γ-InSe in R3m (+1.5% uniaxial strain along [1-100]) was studied in PET-OMAD-S+D3(BJ) (machine-learned potential), where its energy relative to the unstrained cell equals 0.972 meV/atom and its uniaxial stress, positive in tension equals 0.770 GPa.

Ti2Ga3B in Imm2 was studied in AM05, where its density of states within about 0.4 eV of the Fermi level equals 0.330 states/eV per atom.

Within HSE06 hybrid DFT, CaSb in P63/mmc is found to have a calculated band gap of 0.0 eV.

monoclinic Se in C2/m, no. 12 (at 2 GPa) was studied in PET-OMat-S+D3(BJ) (machine-learned potential) (remark: without LO-TO splitting), where its highest zone-center phonon frequency equals 351 cm-1. Experiment gives Se (trigonal, P3121) at ambient pressure a highest zone-centre phonon of 29.5 meV (A1 mode, Raman).

Within HSE06 hybrid DFT, InGaSn2 in P4/mmm (remark: doubtful: it includes the strain energy of another functional's geometry) is found to have a formation energy of 0.1 eV/atom.

Within mBEEF, rhombohedral Ta2BeNb3 in R-3m, no. 166 is found to have a formation energy of 0.2 eV/atom.

orthorhombic RuGa2 in Fddd, no. 70 ((100) plane strained biaxially by +2%) was studied in r2SCAN meta-GGA, where its energy relative to the unstrained cell equals 12.33 meV/atom and its mean in-plane stress, positive in tension equals 6.794 GPa.

Within r2SCAN meta-GGA, tetragonal RbK4CuO2S in P4/mmm, no. 123 is found to have a formation energy of -1.2 eV/atom.